formula & space group & case & functional & remark & result \\
\hline
Ba$_{2}$GeS$_{4}$ & Pnma, No. 62 & holes & HSE06 + spin-orbit coupling & - & Seebeck coefficient at 600 K (doping 1e+18 per cm³) 670 μV/K; Seebeck coefficient at 600 K (doping 1e+19 per cm³) 472 μV/K; Seebeck coefficient at 600 K (doping 1e+20 per cm³) 282 μV/K; Seebeck coefficient at 600 K (doping 1e+21 per cm³) 124 μV/K \\
BaZnAsF & P4/nmm & electrons & r2SCAN + spin-orbit coupling & The undoped crystal's own electrons and holes change the coefficient by 10 μV/K or more up to 10¹⁸ per cm³ at 600 K and up to 10¹⁹ at 900 K, and the second set's often at heavier doping and lower temperature too. Those values hang on the gap, and on giving electrons and holes the same relaxation time. r2SCAN usually makes a gap too narrow. HSE06 gives these bands a gap of 0.91 eV & Seebeck coefficient at 600 K (doping 1e+18 per cm³) -410 μV/K; Seebeck coefficient at 600 K (doping 1e+19 per cm³) -267 μV/K; Seebeck coefficient at 600 K (doping 1e+20 per cm³) -91 μV/K \\
Hg$_{2}$GeSiP$_{4}$ & I$\bar{4}$, No. 82 & negative charge carriers (e⁻) & HSE06 + spin-orbit coupling & - & Seebeck coefficient at 600 K (doping 1e+18 per cm³) -413 μV/K; Seebeck coefficient at 600 K (doping 1e+19 per cm³) -243 μV/K; Seebeck coefficient at 600 K (doping 1e+20 per cm³) -119 μV/K \\
scandium tantalate & C2/c, No. 15 & holes & HSE06 + spin-orbit coupling & - & Seebeck coefficient at 600 K (doping 1e+18 per cm³) 762 μV/K; Seebeck coefficient at 600 K (doping 1e+19 per cm³) 564 μV/K; Seebeck coefficient at 600 K (doping 1e+20 per cm³) 366 μV/K; Seebeck coefficient at 600 K (doping 1e+21 per cm³) 173 μV/K \\